Calculated properties

zb-AlN:Be,Zr with Be on 4.17% and Zr on 4.17% of cation sites, zero pressure, one Al44Be2Zr2N48 SQS / HSE06 on r²SCAN+rVV10 geometries (remark: this method missed its lab check) / calculated energy gap (counting any defect levels): 3.84 eV
amorphous ternary oxide containing indium and zinc in a mole ratio of 1 to 1, O atom (bonded to 2 In and 2 Zn; 3.14 Å from the defect) at an O vacancy (charge 0; the missing O was bonded to 2 In and 2 Zn; nearest metals Zn at 1.7 Å, In at 1.8 Å, In at 2.1 Å, Zn at 2.3 Å and Zn at 3.0 Å) / DFT (r2SCAN) (remark: such values missed their lab check; a learned potential made the glass) / ¹⁷O quadrupole coupling constant (C_Q): 1.77 MHz / asymmetry parameter η of the electric field gradient tensor: 0.76
clean monoclinic HfO2(001) surface, F atom (bonded to Xe, and to Hf of the surface) of intact adsorbed XeF2, adsorption density 0.95 nm⁻² / HSE06 ΔSCF on r²SCAN+rVV10 geometries (remark: its lab check passed, but had no case like this; the surface is metastable, as it has a lower form; at best metastable, as a reacted form is lower; less sure, as electrons probably drifted into a level that the hole pulls down) / F 1s binding energy (referenced to the vacuum level of the adsorbate-free surface, calibrated to one measured line): 691.11 eV
reaction Rh(CH3C(O)CHC(CH2)O)(cod)* → Rh(cod)* + CH3C(O)CHC(CH2)O* on Rh(100), cod: 1,5-cyclooctadiene / harmonic transition-state theory on optB88-vdW//rev-vdW-DF2 (remark: the same calculation in rev-vdW-DF2 missed its lab check on barriers; the saddle has no imaginary mode on a rigid slab; the barrier may be too low, as DFT didn't follow the whole path) / 300 °C reverse rate constant per site at unit coverages, log10(k/s⁻¹): 6.3
the aqueous equilibrium [Fe(C6H4O2)2(H2O)2]⁻ + C6H4O2²⁻ ⇌ [Fe(C6H4O2)3]³⁻ + 2 H2O, ligand, in any protonation state: catecholate / r²SCAN-D4/SMD//B3LYP-D4 with no outer waters (remark: the same calculation in ωB97M-V/SMD missed its lab check; the method's mean absolute error on like measurements is 10.1 log units) / log10 K_assoc at T = 25 °C: 18.9
Si, Zn_Si–Cr_i center, μ_tot(q = +1) = 3 μB, μ_tot(q = 0) = 4 μB / DD-r²SCAN / trap level Et − Ev (+/0): 0.42 eV / trap depth Ec − Et (+/0): 0.73 eV
C in Fd-3m, Ni_C, [defect] = 1×10²⁰ cm⁻³, q = +2, ignoring scattering from mobile carriers / PBEsol (partly with r²SCAN force constants) + T-matrix and Boltzmann transport (remark: the same calculation in r2SCAN missed its lab check on dopants that give free carriers; from a small supercell, whose images affect the defect strongly) / mean phonon-defect scattering rate at 4 THz (mass perturbation only): 0.88 ns⁻¹ / mean phonon-defect scattering rate at 6 THz (mass perturbation only): 6.8 ns⁻¹ / mean phonon-defect scattering rate at 8 THz (mass perturbation only): 48 ns⁻¹ / mean phonon-defect scattering rate at 12 THz (mass perturbation only): 310 ns⁻¹ / mean phonon-defect scattering rate at 16 THz (mass perturbation only): 81 ns⁻¹ / mean phonon-defect scattering rate at 24 THz (mass perturbation only): 77 ns⁻¹
bixbyite (Ia-3) Y2O3 with a hydroxylated (111) face carrying bridging OH at an areal density of 3.1 nm⁻², C atom (in C2H5S; bonded to 3 H and C) of reacted EtSH (split into C2H5S (on Y) and H (on O)), adsorption density 0.52 nm⁻² / r²SCAN ΔSCF on r²SCAN+rVV10 geometries (remark: not checked against measurements; other products may be lower) / C 1s core-level shift vs. C bonded to 3 H and C in gaseous EtSH: -1.78 eV / initial-state part of the C 1s shift (relative to C bonded to 3 H and C in gaseous EtSH): -0.59 eV / final-state (screening) part of the C 1s shift (relative to C bonded to 3 H and C in gaseous EtSH): -1.19 eV
α-Al2O3 in R-3c, C on O's site next to Si on Al's site, charge +2, spin 1/2, about C1 symmetry, nucleus: O with 1 Si at 1.78 Å and 3 Al at 1.86 to 2.13 Å, 2.63 Å from the atom with the most spin / r²SCAN on HSE06 geometries (remark: the sign means little, as η is near 1) / ¹⁷O quadrupole coupling constant: 3.39 MHz
alpha-quartz O2Si in P3_221, C_O–C_Si center, charge-state-specific ground-state geometry / DD-r²SCAN (remark: depends on the cell's size; not checked against measurements) / pressure derivative of the (+1/0) level position above the valence-band maximum: 99 meV/GPa / pressure derivative of the (+1/0) level depth below the conduction-band minimum: 30 meV/GPa
solid Fe(tBu-amd)2, molecular crystal, space group Aea2, 2 formula units per primitive cell / r²SCAN+rVV10//rev-vdW-DF2 (remark: the same calculation in rev-vdW-DF2 missed its lab check on differences between like compounds; melting and decomposition are ignored; a very soft mode may overstate the entropy and pressure) / log₁₀(P_sat/Pa) at 100 °C: 1.0
ferroelectric LiNbO3 in R3c, Pt_Li / r²SCAN with HSE06 band edges (remark: spin-orbit coupling matters here, and is left out; less sure for a partly filled d or f shell; a charge may not be stable; the carriers may be the host's own; the host's gap is unsure) / trap level Et − Ev (-/2-): 4.83 eV / trap depth Ec − Et (-/2-): 0.20 eV
V_O near the interface of orthorhombic Hf0.5Zr0.5O2 with its (100) face on amorphous Al2O3, d = 2.3 Å from interface 1 into a-Al2O3, local coordination 3 × Al / hybrid DFT (HSE06) (remark: one site in one model; a lower structure may be missing; this method missed its lab check; includes rebonding) / 1D configuration coordinate offset ΔQ, charge states +2/0: 11.6 amu^½ Å
GaN, Hg_Ga, charge +1, spin 1, about Cs symmetry, nucleus: N with 3 Ga at 1.91 to 1.95 Å and 1 Hg at 2.12 Å, 3.57 Å from the atom with the most spin, mean of 2 alike / r²SCAN on HSE06 geometries (remark: in a test radical the isotropic part was over 25% off the all-electron value) / isotropic part of the nitrogen-14 hyperfine tensor: 3.79 MHz / nitrogen-14 anisotropic hyperfine parameter (A∥ − a)/2: 2.74 MHz
CH3CH2I adsorbed on Mo(110) precovered with 1.8 CH2CHCHCH2 per nm², 1.12 nm² cell / rev-vdW-DF2 (remark: the layer has a lower arrangement that the search missed) / d(I_ads–Mo_surf), shortest: 2.79 Å / d_C–H of the adsorbed species: 1.10 Å / d(C–C) in the adsorbate: 1.51 Å / d_C–I of the adsorbed species: 2.32 Å
Ga solute at the (11-21)[1-100] symmetrical tilt grain boundary in hcp Ru, A = 0.84 nm² per solute / RPBE (remark: only its sign in r2SCAN was checked against measurements) / Rice-Wang change in work of separation per solute atom, solute at its most stable site on either fracture surface (negative if embrittling): -1.32 eV
interstitial H atom near the interface of an Al2O3 layer on Si(001), 1.0 Å into the amorphous Al2O3 from interface 2, the lower (001) face of Si against Al2O3, bonded to 1 O at charge +1, bonded to 1 Si at charge -1, Fermi level at the VBM of Si, against H2 molecules / HISS (remark: one site in one model; its rebonding leaves an atom further out short of a bond; not checked against measurements) / defect formation energy in charge state 0: 1.60 eV
a-Al3O3N, reaction Al-O + HCl → Al-Cl + H-O of one molecule with one Al-O bond, one 1.81 Å bond picked for low TS energy and forming Al–O–Al angles of 102° and 130°, with 4 O and 1 N on the attacked Al and 3 Al on the leaving O / r²SCAN+rVV10 (remark: a learned potential made the glass) / calculated Γ-point band gap of the cell before the molecule is introduced: 3.90 eV
amorphous ternary oxide containing indium and gallium in a mole ratio of 1 to 2, O atom (bonded to 4 In at 2.18 to 2.31 Å), no defects, quench #8 / HSE06 on r²SCAN geometries (remark: such values missed their lab check; a learned potential made the glass) / ¹⁷O quadrupole coupling constant (C_Q): 4.94 MHz
bond scission in Ti(CH3)Cl3* to give TiCl3* and CH3* on Al-terminated Al3Ti(110) with a pre-existing H adlayer of 17.1 atoms per nm², supercell area of 1.4 nm² / r²SCAN+rVV10//rev-vdW-DF2 (remark: the same calculation in rev-vdW-DF2 missed its lab check on clean surfaces' barriers; the saddle has no imaginary mode on a rigid slab; the layer rearranges into a higher form than its reference, and a lower one may exist; the search may have missed a lower arrangement of the layer; any barrier to entering the layer is left out) / transition-state energy relative to the gas-phase reactant: -1.04 eV
the reaction RuCl4* → RuCl3* + Cl* on Ru/Si-terminated CsCl-type RuSi(110) precovered with 6.2 Cl per nm², 0.97 nm² cell / optB88-vdW//rev-vdW-DF2 (remark: the same calculation in rev-vdW-DF2 missed its lab check on clean surfaces' barriers; the saddle has no imaginary mode on a rigid slab; the surface itself rearranges; the layer rearranges into a higher form than its reference, and a lower one may exist; the search may have missed a lower arrangement of the layer) / ETS(covered) − ETS(clean), both relative to the gas phase: 1.73 eV
amorphous ternary oxide containing gallium and zinc in a mole ratio of 2 to 1, O atom (bonded to 2 Ga and 1 Zn; 3.30 Å from the defect) at interstitial H (charge +1; as a hydroxyl; nearest metals Ga at 2.5 Å, Ga at 2.6 Å, Ga at 2.7 Å, Zn at 2.9 Å and Ga at 2.9 Å) / DFT (r2SCAN) (remark: such values missed their lab check; a learned potential made the glass; includes a lasting rearrangement of the glass) / ¹⁷O quadrupole coupling constant (C_Q): 5.15 MHz / asymmetry parameter η of the electric field gradient tensor: 0.61
rhombohedral YOF in R-3m, Pt on Y's site / DD-RSH-CAM / nearest-neighbour Pt–O distance, charge state 0: 1.90 Å / off-centre displacement of the Pt atom at charge 0: 1.00 Å / nearest-neighbour Pt–O distance, charge state -1: 1.96 Å / off-centre displacement of the Pt atom at charge -1: 1.16 Å / nearest-neighbour Pt–O distance, charge state -2: 2.05 Å / off-centre displacement of the Pt atom at charge -2: 1.07 Å
amorphous ternary oxide containing gallium and zinc in a mole ratio of 1 to 2, Zn atom (bonded to 4 O at 1.87 to 2.08 Å), no defects, quench #7 / HSE06 on r²SCAN geometries (remark: such values missed their lab check; a learned potential made the glass) / electric quadrupole interaction constant C_Q(⁶⁷Zn): -31.4 MHz